First-principles data

Within GGA-PBEsol, V/Cu(110) (single adatom) (remark: the same calculation in r2SCAN+rVV10 missed its lab check on barriers; the adatom is metastable, as it's lower once it enters or rearranges the surface) is found to have an adatom migration barrier for hopping in the most favorable direction of 0.179 eV, a second-lowest directional hopping barrier for surface diffusion of 1.561 eV and a surface exchange barrier of 0.254 eV. Within transition-state theory on HSE06-D3(BJ)//r2SCAN+rVV10, the etch step (*NH)2(*O)SiF + HF(g) + NH3(g) → (*NH)(*O)SiF2 + *NH2 + NH3(g) (HF breaking the Si-N back bond, with NH3 as the proton's relay) on amorphous Si₂N₂O with 1.7 × 10¹⁴ NH₂/cm², 3.4 × 10¹⁴ OH/cm² and 3.4 × 10¹⁴ NH/cm² (cleaving the 1.71 Å bond of the Si initially bound to F, O, N and N at 1.59, 1.64, 1.69 and 1.71 Å, respectively, 1.18 nm² slab cell) (remark: r2SCAN+rVV10 missed its lab check on barriers; a higher saddle may lie on the way; a proton is already shared or passed in the adsorbed state; its edge-sharing tetrahedra may be unusually reactive; one patch of a glass that a learned potential made; one site of one small amorphous model; the surface is metastable, as it has a lower form) is found to have a log10(k/s⁻¹) for barrier crossing from the adsorbed state at 25 °C of -0.6, a log10(k/s⁻¹) for barrier crossing from the adsorbed state at 250 °C of 4.8 and a log10(k/s⁻¹) for barrier crossing from the adsorbed state at 600 °C of 7.6. zinc-blende-type GaN alloyed with Be and Ge at cation fractions of 8.33% and 8.33%, respectively (relaxed lattice parameters and positions (zero stress), one Ga₄₀Be₄Ge₄N₄₈ SQS, no configurational averaging) was studied in r²SCAN (remark: not checked against measurements), where its ΔE vs. wurtzite (B4) equals -5.8 meV per formula unit. The reaction Al(CH3COO)* + F* + CH3COOH(g) → Al(CH3COO)2* + HF(g) at a top Al atom (originally bonded to 3 O and 3 F) on fluorinated (0001)-oriented alpha-phase Al₂O₃, fluorine areal density 15.3×10¹⁴ cm⁻² (lateral cell area of 1.37 nm²) was studied in HSE06-D3(BJ)//r2SCAN+rVV10 (remark: not checked against measurements), where its reaction energy ΔE for taking up the ligand equals 0.77 eV. Within ωB97X-D3(BJ), the saddle point of the gas-phase HfI₄ + (CH₃)₃CNH₂ → Hf((CH₃)₃CNH)I3 + HI protolysis step (singlet-state reaction) is found to have an interatomic distance R(H-I) of the incipient bond of 1.66 Å and a MBO(H···I) for the bond being formed of 0.82. wz-GaN:Mg,Si with 8.33% Mg and 8.33% Si as percentages of all cation sites ((0001) film, εxx = εyy = +2%, single SQS cell (Ga₄₀Mg₄Si₄N₄₈)) was studied in r2SCAN+rVV10 (remark: not checked against measurements), where its unit-cell edge length a equals 3.233 Å and its unit-cell parameter c equals 5.106 Å. A Zn atom (bonded to 4 O; 2.74 Å from the defect) at an O vacancy with one H 2.9 Å away (charge -1; as H on metal; the missing O was bonded to 3 Ga; the metals nearest to the vacant site are Ga at 1.5 Å, Ga at 1.6 Å, Ga at 2.1 Å, Ga at 3.1 Å and Ga at 3.5 Å) in amorphous Ga-Zn mixed oxide with a molar Ga-to-Zn ratio of 5:1 was studied in LAK on r2SCAN geometries (remark: such values missed their lab check; a learned potential made the glass; metals trap two of the electrons), where its ⁶⁷Zn NQCC (C_Q) equals 21.7 MHz. A regular C-C bond with added F (charge -1; 0.2 Å into the 4H-SiC from the interface at the Si face (0001) of 4H-SiC; nearest its centre are H at 0.7 Å, C at 0.9 Å and C at 1.7 Å) in a stack of model 4 of the polar SiO₂/4H-SiC interfaces was studied in PBEsol on HSE06 geometries (remark: atoms' shifts narrowly missed their lab check; one small model of the interface; the passivant doesn't stay bonded at the defect), where its defect-induced O 1s XPS binding energy shift in the initial-state approximation for the one atom of the lower-valued of 2 types located 3.5 Å from the center of the defect equals -0.65 eV, its defect-induced O 1s XPS binding energy shift in the initial-state approximation for the one atom of the higher-valued of 2 types located 3.5 Å from the center of the defect equals -0.49 eV, its initial-state contribution to the defect-induced Si 2p binding-energy shift of an atom 3.8 Å from the defect's center equals -0.27 eV, its initial-state contribution to the defect-induced O 1s binding-energy shift of an atom 4.1 Å from the defect's center equals -1.28 eV, its initial-state contribution to the defect-induced O 1s binding-energy shift of an atom 4.4 Å from the defect's center equals -1.92 eV and its initial-state contribution to the defect-induced Si 2p binding-energy shift of an atom 4.4 Å from the defect's center equals -1.06 eV. Within transition-state theory on r2SCAN+rVV10, a single Ga adatom on Au(111) (remark: this method missed its lab check on barriers; only a scale, as the barrier is under 3 kT) is found to have a site-to-site jump frequency per path along the easiest direction at 100 °C of 1.1e+11 s⁻¹, a site-to-site jump frequency per path along the easiest direction at 250 °C of 2.4e+11 s⁻¹ and a site-to-site jump frequency per path along the easiest direction at 400 °C of 3.7e+11 s⁻¹. Within RPBE//rev-vdW-DF2, the reaction RuF* → Ru* + F* on Ru/Si-terminated CsCl-type RuSi(110) precovered with 4.1 F per nm² (simulation cell of 0.97 nm² in the surface plane) (remark: the surface itself rearranges) is found to have a transition-state energy relative to the adsorbed reactant of 1.03 eV, a reverse barrier height, Eb,rev, from products at infinite separation on the surface of 0.75 eV and an ETS(covered) − ETS(clean), both relative to the gas phase of 0.17 eV. Within transition-state theory on r2SCAN+rVV10 with PBEsol's prefactor, an adsorbed Mo monomer on compressively strained Ti(0001) (1.5%, biaxial) (remark: not checked against measurements; functionals disagree on its spin; only a scale, as the barrier is under 3 kT) is found to have a site-to-site jump frequency per path along the easiest direction at 25 °C of 4.8e+11 s⁻¹, a site-to-site jump frequency per path along the easiest direction at 100 °C of 6.2e+11 s⁻¹, a site-to-site jump frequency per path along the easiest direction at 250 °C of 8.3e+11 s⁻¹ and a site-to-site jump frequency per path along the easiest direction at 400 °C of 9.8e+11 s⁻¹. Within B3LYP-D4/C-PCM, the first intermediate in the aqueous cleavage of the Si-Si bond of SiH3-SiH3 (a cluster model of silicon) by F⁻ (6 further explicit waters, etchant at 1 mol/L, associative path; at this point: adduct) is found to have a d(Si–Si) for the bond to the leaving group of 2.353 Å, a Si–F distance to the incoming group of 1.945 Å and an angle between the newly bound group and the leaving group at the reaction center of 84 °. the reaction TiCpCl3* → TiCpCl2* + Cl* on Al-terminated γ-TiAl(110) precovered with 3.7 CH3CH(CH2)CH3 per nm² (simulation cell of 1.37 nm² in the surface plane) was studied in harmonic transition-state theory on r2SCAN+rVV10//rev-vdW-DF2 (remark: the same calculation in rev-vdW-DF2 missed its lab check on clean surfaces' barriers; the barrier may be too high, as the path starts above the reactants' lowest state; the surface itself rearranges; the energy of spin polarization is rev-vdW-DF2's; the layer rearranges into a higher form than its reference, and a lower one may exist; may include a further rebuilding of the surface; the slab's lower magnetic state isn't used; may be too fast, as any rise to the separated fragments isn't counted), where its log10 γ (reaction probability per gas-phase collision with the surface, no blocking by the layer, 300 °C) equals -6.0. an α-In2Se3-type monolayer of Al2SeTe2 (Te-Al-Se-Al-Te from the bottom) (relaxed from a polar start, fourfold metal below and sixfold above) was studied in LDA (remark: not checked against measurements), where its vacuum-aligned VBM (upper-side vacuum) equals -5.725 eV and its vacuum-aligned CBM (top-side vacuum reference) equals -4.746 eV. an intermediate of the gas-phase oxidative addition W(CO)5 + GeH4 → WH(GeH3)(CO)5 (singlet, with both the old and the new bonds) was studied in ωB97X-D3(BJ), where its r_Ge–H (bond cleaved in the reaction) equals 1.70 Å, its Mayer bond order (MBO) of the Ge–H bond cleaved during the reaction equals 0.47, its W-Ge bond distance (bond that forms during the reaction) equals 2.78 Å, its Mayer bond index of the W-Ge bond that the reaction creates equals 0.47, its W-H bond distance (bond that forms during the reaction) equals 1.83 Å and its Mayer bond index of the W-H bond that the reaction creates equals 0.41. a bilayer of GaSe-type Ga2SSe (S-Ga-Ga-Se from the bottom) on ZrS2 in AbC BaaB stacking (bottom-up stacking notation, uppercase anions, strained into a commensurate 1×1 cell) was studied in HSE06 on r2SCAN+rVV10 geometries (remark: not checked against measurements), where its calculated electronic band gap equals 1.43 eV. Within r2SCAN+rVV10 on rescaled r2SCAN geometries, P trapped at a vacancy of Ni in Ni2Si in Pnma (the lowest of the inequivalent Ni sites, P next to 8 Ni, one Si atom moved from its own site to a site of Ni, including the vacancy's formation, P taken from PH3 with release of H2, removed Ni referred to the pure element) (remark: not checked against measurements) is found to have an energy of solution ΔE_sol (ZPE not included) of 1.87 eV and a solution energy including r2SCAN zero-point energy of 1.69 eV. the second intermediate in Ti–O bond cleavage of TiF₃-OTi(OH)₃ (TiO₂ cluster model) by HF in water (3 further explicit waters, etchant at 1 mol/L, a path on which the metal first binds the new group; at this point: with the bond whole and a new group other than water on the metal) was studied in ωB97M-V/SMD//B3LYP-D4, where its Ti-O Wiberg bond order (bond to the leaving group) equals 0.47, its IAO net charge q(Ti) of the central atom equals 1.66 e and its net atomic charge of the leaving O from IAO population analysis equals -0.80 e. the reaction Mo(CH2CHCH2)Cp(CO)2* → MoCp(CO)2* + CH2CHCH2* on Mo(321) precovered with 1.8 CH2CHCH2 per nm² (simulation cell of 1.67 nm² in the surface plane) was studied in harmonic transition-state theory on RPBE//rev-vdW-DF2 (remark: the layer rearranges into a higher form than its reference, and a lower one may exist; an adsorbate's ring lies on the surface, and has nearly left its metal; the barrier may be far too high, as the path may not begin at the reactant's lowest pose; the search may have missed a lower arrangement of the layer; the saddle is mainly another motion than the bond's breaking; may be too fast, as any rise to the separated fragments isn't counted), where its log10(kf/s⁻¹) at 200 °C equals 5.1, its log10(kf/s⁻¹) at 300 °C equals 6.6 and its log10(kf/s⁻¹) at 400 °C equals 7.6. the reaction Ti(CH3)(Cp)* → Ti(Cp)* + CH3* on Si/Ti-terminated C54-TiSi2(131) (axes a < b < c) was studied in optB88-vdW//rev-vdW-DF2 (remark: this method puts whole depositions too far uphill), where its ΔE of reaction with adsorbates at infinite separation equals 0.65 eV. Within PBEsol on r2SCAN geometries, vacancy-assisted Fe migration in TaSi₂ in P6₂22 (Ta sublattice, paired with V_Ta, rich limits at the elemental references or the onset of spontaneous vacancy formation, other compounds not considered) (remark: the same calculation in r2SCAN missed its lab check; an upper bound; a lower path may be missing; diffusion in real samples may be far faster) is found to have a Q with thermal equilibrium vacancies (Ta-rich limit) of 8.50 eV and a Q with thermal equilibrium vacancies (Si-rich limit) of 6.76 eV. (CH₃)₂NNH₂* → N(CH₃)₂* + NH₂* on CH₃-precovered Ru(0001) (5.9 CH₃/nm²) (simulation cell of 1.02 nm² in the surface plane) was studied in rev-vdW-DF2, where its breaking N–N bond length in the transition state equals 1.88 Å, its ν_imag of the transition state (magnitude, slab frozen) equals 378 cm⁻¹, its net charge on the adsorbate at the saddle point (Bader partitioning) equals -0.10 e and its zero-point vibrational energy correction to the forward reaction barrier equals -0.06 eV. Randomly distributed substitutional Pd on Ru sites in AlRu in Pm3̄m (24% of Ru sites, equivalent to 11.8 per 100 total lattice sites) was studied in GGA-PBEsol, where its minimum Pd–Pd nearest-neighbor distance equals 2.92 Å, its shortest Pd–Ru distance equals 2.92 Å, its shortest Pd–Al distance equals 2.54 Å, its minimum Ru–Ru nearest-neighbor distance equals 2.93 Å, its shortest Ru–Al distance equals 2.50 Å and its minimum Al–Al nearest-neighbor distance equals 2.78 Å. The Al–Al complex (AlGe–AlGe) in tetragonal GeO₂ (charge -1, spin 1/2, about Cs symmetry, nucleus: O with 3 Ge at 1.89 to 1.90 Å, 2.66 Å from the atom with the most spin, mean of 2 alike) was studied in PBEsol on HSE06 geometries, where its isotropic ¹⁷O hyperfine constant A_iso equals -0.99 MHz, its uniaxial hyperfine constant b of the oxygen-17 nucleus (A∥ = a + 2b) equals -4.70 MHz, its ¹⁷O quadrupole coupling constant equals 7.23 MHz and its Voronoi spin population of the atom equals 0.027 electrons.